DFT results

Q: What does DFT-PBE give for NbCrC2(11-20) [#187] (7.3 Å film) (remark: doubtful)?
A: The average distance from each atom to its closest neighbor is 2.001 Å, the slab thickness between the outermost nuclei is 5.899 Å and the shortest interatomic distance is 1.873 Å.

Q: What does DFT-PBEsol give for Al6In(100) [#12] (4.7 Å film)?
A: The average distance from each atom to its closest neighbor is 2.774 Å, the slab thickness between the outermost nuclei is 4.022 Å and the shortest interatomic distance is 2.746 Å.

Task: estimate the DFT-PBE result for NbTaCN(11-20) [#160] (4.7 Å film).
Answer: average distance from each atom to its closest neighbor 2.143 Å, slab thickness between the outermost nuclei 3.191 Å and shortest interatomic distance 2.077 Å

Task: estimate the DFT-r2SCAN result for the (010) surface of ZrMo2N3 [Cmc21] (7.5 Å film).
Answer: average distance from each atom to its closest neighbor 2.135 Å, slab thickness between the outermost nuclei 6.198 Å and shortest interatomic distance 2.107 Å

Q: What does DFT-PBE give for the (001) surface of FeB-type TiSi [Pnma] (5.0 Å film)?
A: The average distance from each atom to its closest neighbor is 2.472 Å, the slab thickness between the outermost nuclei is 4.354 Å and the shortest interatomic distance is 2.386 Å.

Q: What does DFT-PBEsol give for IrO2(100) [#136] (17.9 Å film)?
A: The average distance from each atom to its closest neighbor is 1.953 Å, the slab thickness between the outermost nuclei is 17.61 Å and the shortest interatomic distance is 1.942 Å.

Task: estimate the DFT-PBE result for the (001) surface of NbPS [Immm] (6.0 Å film).
Answer: average distance from each atom to its closest neighbor 2.452 Å, slab thickness between the outermost nuclei 4.809 Å and shortest interatomic distance 2.235 Å

Q: What does DFT-PBEsol give for the (11-20) surface of IrPd2NiSi2 [P3m1] (7.9 Å film)?
A: The average distance from each atom to its closest neighbor is 2.364 Å, the slab thickness between the outermost nuclei is 6.176 Å and the shortest interatomic distance is 2.322 Å.

Q: What does PBE+D3(BJ) give for a nanosheet of Bi2Sb2Se3Te3 [#8] (2 layers)?
A: The average distance from each atom to its closest neighbor is 2.934 Å, the vertical distance between the top and bottom atoms is 17.16 Å and the average spacing between adjacent layers is 9.814 Å.

Q: What does DFT-PBEsol give for hexagonal close-packed Re(11-20) (12.4 Å film)?
A: The average distance from each atom to its closest neighbor is 2.609 Å, the slab thickness between the outermost nuclei is 10.70 Å and the shortest interatomic distance is 2.529 Å.

Task: estimate the r²SCAN+D3(BJ) result for a nanosheet of Bi3Tl2Pt4I3 [#8] (1 layer).
Answer: average distance from each atom to its closest neighbor 2.755 Å, vertical distance between the top and bottom atoms 3.485 Å, length of lattice vector a 7.859 Å and b-axis lattice constant 14.25 Å

Q: What does DFT-PBE give for the (110) surface of KHg2 [Imma] (11.2 Å film)?
A: The average distance from each atom to its closest neighbor is 3.292 Å, the slab thickness between the outermost nuclei is 10.52 Å and the shortest interatomic distance is 3.103 Å.

Q: What does DFT-PBE give for Hf4ScN5(001) [#87] (6.8 Å film)?
A: The average distance from each atom to its closest neighbor is 2.203 Å, the slab thickness between the outermost nuclei is 4.683 Å and the shortest interatomic distance is 2.135 Å.

Task: estimate the DFT-PBE result for a (0001) film of Mg3Au (about 8 Å thick, with Mn for the outermost Mg).
Answer: average distance from each atom to its closest neighbor 2.708 Å, vertical distance between the top and bottom atoms 6.486 Å and nearest-neighbor distance between a substituted site and the rest of the film 2.693 Å

Task: estimate the DFT-PBEsol result for Ga6MnLa2(111) [#225] (5.1 Å film).
Answer: average distance from each atom to its closest neighbor 2.613 Å, slab thickness between the outermost nuclei 3.210 Å and shortest interatomic distance 2.452 Å

Q: What does DFT-PBEsol give for Cu3Pt(010) [#12] (8.1 Å film)?
A: The average distance from each atom to its closest neighbor is 2.499 Å, the slab thickness between the outermost nuclei is 6.657 Å and the shortest interatomic distance is 2.469 Å.

Task: estimate the DFT-PBE result for L10 PdFe(110) (7.7 Å film).
Answer: average distance from each atom to its closest neighbor 2.599 Å, slab thickness between the outermost nuclei 5.816 Å and shortest interatomic distance 2.571 Å

Task: estimate the DFT-PBE result for NbTaC2(11-20) [#166] (6.3 Å film).
Answer: average distance from each atom to its closest neighbor 2.129 Å, slab thickness between the outermost nuclei 4.738 Å and shortest interatomic distance 2.073 Å

Task: estimate the DFT (LDA) result for ScNaCs2F6(110) [#225] (9.1 Å film).
Answer: average distance from each atom to its closest neighbor 2.190 Å, slab thickness between the outermost nuclei 8.633 Å and shortest interatomic distance 1.922 Å

Task: estimate the DFT-r2SCAN result for Ni3Ta(001) [#59] (13.5 Å film).
Answer: average distance from each atom to its closest neighbor 2.482 Å, slab thickness between the outermost nuclei 11.79 Å and shortest interatomic distance 2.438 Å

Task: estimate the DFT-PBEsol result for VTi2C3(001) [#71] (4.5 Å film).
Answer: average distance from each atom to its closest neighbor 2.068 Å, slab thickness between the outermost nuclei 2.934 Å and shortest interatomic distance 2.041 Å

Q: What does DFT-PBEsol give for NbP(110) [#109] (5.9 Å film)?
A: The average distance from each atom to its closest neighbor is 2.452 Å, the slab thickness between the outermost nuclei is 4.765 Å and the shortest interatomic distance is 2.363 Å.

Task: estimate the DFT-PBEsol result for VTa2C3(010) [#15] (4.6 Å film).
Answer: average distance from each atom to its closest neighbor 2.082 Å, slab thickness between the outermost nuclei 3.140 Å and shortest interatomic distance 1.991 Å

Task: estimate the PBE+D3(BJ) result for a nanosheet of SnTaTe4 [#10] (1 layer).
Answer: average distance from each atom to its closest neighbor 2.822 Å, vertical distance between the top and bottom atoms 3.523 Å, length of lattice vector a 3.758 Å and b-axis lattice constant 7.312 Å

Q: What does DFT-PBEsol give for the (11-20) surface of PbSnSeTe [R3m] (6.6 Å film)?
A: The average distance from each atom to its closest neighbor is 2.797 Å, the slab thickness between the outermost nuclei is 4.485 Å and the shortest interatomic distance is 2.557 Å.

Q: What does DFT-PBEsol give for the (110) surface of Co [Fm-3m] (11.0 Å film)?
A: The average distance from each atom to its closest neighbor is 2.381 Å, the slab thickness between the outermost nuclei is 9.578 Å and the shortest interatomic distance is 2.336 Å.

Task: estimate the DFT-r2SCAN result for a sheet of Pb8SeS7.
Answer: average distance from each atom to its closest neighbor 2.676 Å, vertical distance between the top and bottom atoms 2.897 Å, length of lattice vector a 8.480 Å, average distance between Se and its 5 nearest neighbours 2.996 Å and average distance between S and its 5 nearest neighbours 2.930 Å

Task: estimate the DFT-PBE result for Al2PSb(010) [#8] (8.3 Å film).
Answer: average distance from each atom to its closest neighbor 2.437 Å, slab thickness between the outermost nuclei 7.073 Å and shortest interatomic distance 2.334 Å

Task: estimate the DFT-PBEsol result for the (001) surface of ZrTa2C3 [I4/mmm] (6.8 Å film).
Answer: average distance from each atom to its closest neighbor 2.187 Å, slab thickness between the outermost nuclei 4.663 Å and shortest interatomic distance 2.110 Å

Task: estimate the DFT-PBEsol result for the (11-20) surface of HfZrCN [R3m] (9.7 Å film).
Answer: average distance from each atom to its closest neighbor 2.194 Å, slab thickness between the outermost nuclei 8.075 Å and shortest interatomic distance 2.122 Å

Q: What does DFT-PBEsol give for a (10-10) film of GaAs (about 10 Å thick, with N for the outermost As)?
A: The average distance from each atom to its closest neighbor is 2.197 Å, the vertical distance between the top and bottom atoms is 6.578 Å and the nearest-neighbor distance between a substituted site and the rest of the film is 1.842 Å.

Task: estimate the DFT-PBEsol result for oP10-FeB4(010) (7.9 Å film) (remark: doubtful).
Answer: average distance from each atom to its closest neighbor 1.737 Å, slab thickness between the outermost nuclei 7.302 Å and shortest interatomic distance 1.626 Å